Q: What does LDA give for ScSb₂Se₂S₂Br (C2/m, No. 12) (remark: without LO-TO splitting)?
A: The highest-frequency Γ mode without LO–TO splitting is 293 cm⁻¹.

Q: What does GGA-PBEsol give for ordered Ga₀.₅Al₀.₅N (Cm, No. 8) (under uniaxial strain of +2.25% in the [100] direction, other dimensions fixed)?
A: The computed direct band gap is 2.702 eV.

Q: What does HSE give for Sr2GeO4 (P21/m)?
A: The computed energy band gap is 5.40 eV.

Task: estimate the r2SCAN+D3(BJ) result for AlClBr₂ (P1, No. 1).
Answer: lowest zone-center optical phonon frequency (negative if imaginary) 76.44 cm⁻¹

Q: What does GGA-PBEsol give for ZnPdAu₆ (I4/mmm, No. 139) (remark: without LO-TO splitting)?
A: The highest-frequency Γ mode without LO–TO splitting is 183 cm⁻¹.

Task: estimate the r²SCAN result for Zr4GeC2As (P-6m2).
Answer: near-Fermi-level density of states (DOS, window half-width ≈ 0.2 eV) 0.355 states/eV per atom

Task: estimate the SevenNet-l3i5 (machine-learned potential) result for MnGaAl (P42/mmc).
Answer: ΔH_f -0.29 eV atom⁻¹

Task: estimate the GGA-PBEsol result for Cd₅HgS₆ (P3m1, No. 156).
Answer: computed energy band gap 0.62 eV